DFT results

At the r²SCAN+rVV10 level, the reaction O-Mn(C5H5)* + H2O + H2O → O-Mn(OH)* + CpH + H2O (co-reactant's ligand exchange; following O-H* + MnCp2 → O-Mn(C5H5)* + CpH; the grafted Mn is bonded to one O and one OH of the surface) on OH-terminated α-cristobalite SiO2(101), 4.9 single SiOH/nm² (slab model with a 1.63 nm² lateral cell) (remark: not checked against measurements; a second program differs on some of this step's energies; the reference surface isn't in its lowest form; the reference surface relaxed to a lower form) shows a reaction energy ΔE, separated reactants → separated products of 0.14 eV, a product-complex energy relative to the separated reactants (products adsorbed, not yet desorbed) of -1.10 eV and a ΔE_des for release of both gas-phase products of 1.23 eV. According to r²SCAN+rVV10, hydroxylated cubic bixbyite Y2O3(111) (initial bridging OH density 3.1 nm⁻²) at an adsorbed HCl coverage of 0.5 nm⁻² (periodic surface cell, 1.94 nm² in area) has a mean QTAIM (Bader) atomic charge in the starting surface, surface O subsequently bonded to 1 added H of -1.46 e, a mean QTAIM (Bader) atomic charge of surface O in the modified surface, 1 added H attached of -1.36 e, a dbb(O–Y), mean over intact back bonds, before modification, surface O bonded to 1 added H of 2.211 angstrom and a mean interatomic distance along intact O–Y back bonds in the modified surface, for surface O binding 1 added H of 2.444 angstrom. At the harmonic transition-state theory on optB88-vdW//rev-vdW-DF2 level, CH3OH* → CH3* + OH* on C6H6-precovered Mo(110) (1.7 C6H6/nm²) (slab area 1.75 × 10⁻¹⁴ cm² per cell) (remark: the same calculation in rev-vdW-DF2 missed its lab check on clean surfaces' barriers; the program warned about an electronic state) shows a lg(k_fwd/s⁻¹) at 200 °C of 5.1, a lg(k_fwd/s⁻¹) at 300 °C of 6.6, a lg(k_fwd/s⁻¹) at 400 °C of 7.7 and a base-10 logarithm of the per-site reverse rate constant in s⁻¹ at 300 °C and unit coverages of -9.4. According to r²SCAN, an O atom (neighbours In at 2.05 Å (which has 5 O), In at 2.10 Å (6 O), In at 2.11 Å (5 O); 2.69 Å from the defect) at interstitial H (charge -1; as H on metal; nearest metals In at 1.8 Å, In at 2.1 Å, Zn at 3.0 Å, In at 3.1 Å and In at 3.4 Å) in In-Ga-Zn oxide (amorphous, 4:1:1 metal atomic ratio) (remark: not checked against measurements; a learned potential made the glass; usually not the lowest form at this charge; without the cell's charged background, about 0.2 eV higher per unit of positive charge; with the core hole its sign may differ) has an O 1s binding energy shift in the initial-state approximation, relative to the O mean in the pristine film of -0.21 eV and an initial-state contribution to the O 1s binding energy shift, referenced to the same atom with no defect present of -0.69 eV. At the r²SCAN-D4//ωB97X-D3(BJ) level, gaseous Mo(NH2NH)CpCl2 shows an ES − ET of 23.0 kJ mol⁻¹. According to r²SCAN molecular dynamics, one impact of a neutral 25 eV Ar atom on bare (0001) surface of β-Si3N4 in a reconstructed form (normal impact, in-plane distance from the aim point 0.67 Å for N (depth 0.5 Å) and 1.64 Å for Si (depth 0.9 Å), sample at 0 K, depths referenced to the topmost host atom, negative outward) (remark: one trajectory, not a mean) has an instantaneous depth of the bombarding particle 1.2 fs into the trajectory of -2.82 angstrom, an instantaneous depth of the bombarding particle 7.1 fs into the trajectory of -2.17 angstrom, an instantaneous depth of the bombarding particle 13.1 fs into the trajectory of -1.52 angstrom, an instantaneous depth of the bombarding particle 19.7 fs into the trajectory of -0.89 angstrom, an instantaneous depth of the bombarding particle 21.2 fs into the trajectory of -0.76 angstrom and an instantaneous depth of the bombarding particle 29.4 fs into the trajectory of -0.26 angstrom. At the HSE06 on r²SCAN geometries level, an H atom (of a hydroxyl; nearest O at 0.974 and 2.04 Å; its O has Ga at 2.04 Å (which has 5 O), Zn at 2.19 Å (5 O), In at 2.21 Å (7 O)) at interstitial H (charge +1; as a hydroxyl; nearest metals Zn at 2.3 Å, Ga at 2.4 Å, In at 2.6 Å, Ga at 3.0 Å and In at 3.0 Å) in In-Ga-Zn oxide (amorphous, 3:2:1 metal atomic ratio) (remark: such values missed their lab check, which had only other elements; a learned potential made the glass) shows a ²H quadrupolar coupling constant (C_Q) of 0.273 MHz and an EFG tensor asymmetry of 0.06. At the ωB97X-D3(BJ) level, the gas-phase abstraction Ti(CH3CH(CH3)O)4 + H → Ti(CH3CH(CH2)O)(CH3CH(CH3)O)3 + H2 shows a length of the reacting C–H bond in the first reactant of 1.10 angstrom, a Mayer bond order of the reacting C-H bond in the first reactant of 0.96, a Ti partial charge in the first reactant (Hirshfeld scheme) of 0.60 e and a Hirshfeld partial charge on C at the reaction center of the first reactant of -0.12 e. At the HSE level, O interstitial near the amorphous ZrO2/amorphous Al2O3 interface (0.2 Å into the amorphous Al2O3 from interface 2, bonded to 1 Al + 1 O + 2 Zr at charge 0, bonded to 1 Al + 2 Zr at charge -2, Fermi level at the VBM of amorphous ZrO2, against O2 molecules) (remark: one site in one model; not converged with the cell's size; not checked against measurements) shows a ΔHf (q = -2) of 4.92 eV. According to optB88-vdW//rev-vdW-DF2, the dissociation step *CC(O)O → *CO2 + *C on the (100) facet of Rh (remark: the same calculation in rev-vdW-DF2 missed its lab check) has a reaction barrier measured from the adsorbed reactant of 0.37 eV. At the r²SCAN-D4//ωB97X-D3(BJ) level, the reactant complex of the gas-phase abstraction Ru(dmbd)(CO)3 + O → Ru(CH3C(CH2)C(CH2)CH2)(CO)3 + OH (triplet; dmbd: 2,3-dimethylbutadiene) (remark: not checked against measurements) shows a 298 K enthalpy referenced to the isolated reactants of -141.8 kJ mol⁻¹. According to r²SCAN, diffusion of the pair of substitutional S and a vacancy on Al sites along the Σ5 (310)[001] symmetric tilt grain boundary in CsCl-type IrAl (remark: not checked against measurements) has a migration energy along [001] of 1.89 eV. According to LDA, polar orthorhombic (Pca21) HfO2 with Nd on 6.25% of the cation sites and compensating vacancies on 1.56% of the O sites ((111) film at -2% biaxial strain, one quasi-random Hf30Nd2O63 cell, uniform polarization reversal through the tetragonal structure) (remark: not checked against measurements) has a ferroelectric switching barrier of 59.8 meV per formula unit, an energy of the switched state relative to the initial state, with the dopant sites unchanged of 38.6 meV per formula unit and a spontaneous polarisation along c, taken as half the switched charge of 51.9 μC cm⁻². At the LC-ωPBE level, a Si dangling bond (backed by two O and one Si) near the interface of SiO2 on Si(111) (1.4 Å into the amorphous SiO2 from interface 1, total charge 0, reaction: Si• + HCl → Si-Cl + H) (remark: one path at one site in one model; the released atom ends up bonded, not free; an end point may not be fully relaxed; more than one step, with one saddle converged; not checked against measurements) shows a reverse barrier of 1.72 eV. At the HSE level, a lanthanum atom occupying a hafnium lattice site in HfO2 (space group Pca21) (charge +2, spin 3/2, about C1 symmetry, nucleus: Hf with 7 O at 2.01 to 2.21 Å, 2.19 Å from the atom with the most spin) (remark: a lower, rearranged state exists; the ground state is unsure; the defect's images may have set the spin's place; the electron may be partly the host's own) shows a net spin within the atom's Voronoi cell of -0.024 electrons, a s-projected spin magnetization within the atom's PAW sphere of -0.001 electrons, a site-projected net spin of p character (PAW sphere) of -0.001 electrons and a d-projected spin magnetization within the atom's PAW sphere of -0.023 electrons. At the r²SCAN + one-dimensional multiphonon theory with HSE06 coupling level, a vacant silicon site next to a carbon-on-silicon antisite in 4H-SiC (space group P63mc) (hk configuration on the Si sublattice, M = 2 μB (q = 0) and 3 μB (q = -1), metastable geometry in the 0 charge state) (remark: may be a broken-symmetry spin state; the spin is unsure; other routes probably dominate; such values missed their lab check badly, and real capture can be far faster) shows a hole-capture cross section of the -1 charge state at 300 K, direct multiphonon process of 5.2e-17 cm².